First-principles data

The (110) surface of L10 FeNi in P4/mmm (5.2 Å film) was studied in DFT-LDA, where its total magnetic moment per atom equals 1.72 μB per atom.
ZrTaAlC in P63mc was studied in r²SCAN+SOC (remark: doubtful: it includes the strain energy of another functional's geometry), where its E_f equals -0.71 eV/atom.
F3 Sc1 in R-3c was studied in AM05, where its calculated width of the largest electronic gap close to EF equals 6.254 eV and its calculated energy separation between the highest filled and lowest empty states equals 6.254 eV.
La1 S1 Sb1 Zn1 in R-3m was studied in r2SCAN meta-GGA, where its unit-cell parameter a equals 4.607 angstrom and its cell length c equals 35.26 angstrom.
The Fe_Si defect in HP3-SiS2 (12.5% Fe) was studied in vdW-DF2, where its total magnetic moment per cell equals 4 μ_B and its maximum spin magnetic moment on a single atom equals 2.832 μ_B.
A (010) slab of As1 B3 N1 P1 in Cm (7.4 Å film) was studied in SG4, where its conduction band minimum below the vacuum level equals 4.32 eV.
Within vdW-DF-C09, N substituting for O (5-fold site) in Ca6TiO8 in Fm-3m (6.25% N) (remark: doubtful: the cells may be in different spin or electronic states, so their differences needn't come from the stated change) is found to have a calculated width of the largest electronic gap close to EF of 2.581 eV and a calculated energy separation between the highest filled and lowest empty states of 0.000 eV.
Br2 Cl4 K1 Mo1 Rb1 in C2 was studied in optPBE-vdW, where its DOS near EF (about ±0.4 eV) equals 0.414 states/eV per atom, its spin polarization near the Fermi level equals 99.68 % and its maximum spin magnetic moment on a single atom equals 1.640 μ_B.
The Sn_Ge^0 defect in Ge2 Si7 Sn7 in P2 (32-atom cell, from the pure elements) was studied in r2SCAN meta-GGA, where its energy of formation equals 0.05 eV.
Within DFT (PBEsol), the Pd_Ni defect in Co2 Ni1 Rb2 S4 in Fmmm (1 in 4) is found to have a substitution energy E_sub of 0.14 eV.
Within r²SCAN+rVV10, the S_i^0 defect in Mg1 S2 Sc1 in R-3m (28-atom cell) is found to have a DOS near EF (about ±0.4 eV) of 0.326 states/eV per atom.
Within HSE06 hybrid DFT, the Va_Sn^0 defect in In1 Pt9 Sn2 in P4/mmm (24-atom cell, from the pure elements) (remark: doubtful: it includes the strain energy of another functional's geometry) is found to have an energy of formation of 3.61 eV.